DFT results

According to TASK, W on Zn's site with added H near the interface of amorphous Al2O3 on amorphous InGaZn4O7 (0.0 Å into the amorphous Al2O3 from interface 1) (remark: one site in one model; the glass itself may hold the carrier; the passivant doesn't stay bonded at the defect; includes a wider rearrangement of the stack; its depth differs with its charge; the same calculation in HSE06 missed its lab check) has a +3/+2 CTL referenced to the VBM of amorphous InGaZn4O7 of 1.89 eV.